Simulation summary

According to r²SCAN ΔSCF on r²SCAN+rVV10 geometries, a surface Al atom (bonded to 5 O; 1.3 Å below the adsorbate-free surface's top heavy atom) beside intact adsorbed SnBr4 on hydroxylated α-Al<sub>2</sub>O<sub>3</sub>(0001) surface with 15.3 bridging OH groups per nm² (adsorbed at an areal density of 0.73/nm²) (remark: its lab check passed, but had no case like this; a bond of the surface opens) has an Al 2p3/2 CLS relative to the substrate component of 0.49 eV, an initial-state component of the Al 2p3/2 binding energy shift with respect to the substrate line of 0.36 eV and a core-hole screening contribution to the Al 2p3/2 BE shift relative to the substrate signal of 0.13 eV.